DFT results

[r²SCAN] calcium palladium germanide (Ca3Pd4Ge4) [Immm, no. 71], calculated at 300 K (remark: metallic, and in good metals electrons carry most of the heat; the lattice part leaves out scattering by electrons, so may be too high): lattice thermal conductivity (kL) = 1.8 W/m-K, lattice thermal conductivity κl in the absence of isotopic disorder = 1.8 W/m-K, lattice thermal conductivity including grain-boundary scattering (100 nm grains) = 1.2 W/m-K, lattice thermal diffusivity = 0.92 mm²/s, CV = 1.95 MJ/(m³ K), heat-capacity-weighted anharmonic linewidth (% of frequency) = 3.0
[r²SCAN] silver chromium selenide (AgCr2Se4) [Fd-3m, no. 227]: net magnetization = 0.77 μB/atom
[r²SCAN] strontium tantalum oxide (Sr2Ta2O7) [Cmcm, no. 63]: peak center of the strongest Raman line = 829 cm⁻¹, % of total integrated Raman intensity in the dominant peak = 30, scattering efficiency per unit path length and solid angle of the strongest Raman peak = 280 ×10⁻⁹ per cm per sr, Raman scattering efficiency integrated over the whole spectrum = 920 ×10⁻⁹ per cm per sr, ⟨ε∞⟩ = 4.12
[r2SCAN+rVV10] bismuth aluminum selenide (BiAl2Se4) [P4/nnc, no. 126]: √⟨u²⟩ per Cartesian component for Bi at 0 K = 0.037 Å, √⟨u²⟩ per Cartesian component for Al at 0 K = 0.053 Å, √⟨u²⟩ per Cartesian component for Se at 0 K = 0.045 Å
[HSE06] BiMgO(AsO4) [P-1]: electronic dielectric constant = 3.68, optical index n = 1.92, refractive index anisotropy (Δn) = 0.143, reflectance in the transparent region below the gap = 0.099, electronic polarizability αe = 11.9 Å³ per formula unit
[r2SCAN+SOC] Ag2Si2O5 [Pbcn, no. 60]: intrinsic σ/τ along the a axis at 900 K = 0.00049 ×10¹⁸ per Ω m s, intrinsic b-axis conductivity normalised by the relaxation time τ at 900 K = 0.00042 ×10¹⁸ per Ω m s, intrinsic c-axis conductivity normalised by the relaxation time τ at 900 K = 0.00034 ×10¹⁸ per Ω m s
[r2SCAN+U] zinc manganese tin oxide (ZnMnSn2O6) [R3, no. 146], calculated at 300 K: frequency below which phonons contribute 50% of κL in 100 nm grains = 76 cm⁻¹, frequency below which phonons contribute 90% of κL in 100 nm grains = 206 cm⁻¹
[r2SCAN and HSE06] wesselsite (SrCuSi4O10): electronic dielectric constant = 2.57, ε_ionic = 3.16, optical index n = 1.60, refractive index anisotropy (Δn) = 0.049, reflectance in the transparent region below the gap = 0.053, electronic polarizability αe = 17.5 Å³ per formula unit; vs experiment: refractive index = 1.63 (wesselsite, at 589 nm, in the basal plane)